[r²SCAN] WFeNi14 (space group P4/mmm, tetragonal): field gradient Vzz (W) = -2.23 ×10²¹ V/m², field gradient's asymmetry (W) = 0.00, field gradient Vzz (Fe) = -0.77 ×10²¹ V/m², field gradient's asymmetry (Fe) = 0.00
[r2SCAN + spin-orbit coupling] Ba3PbTa2O9 (space group P-3m1, trigonal): valence spin splitting = 0.00 meV, valence spin splitting coefficient α = 0.00 eV Å, conduction spin splitting = 0.00 meV, conduction spin splitting coefficient α = 0.00 eV Å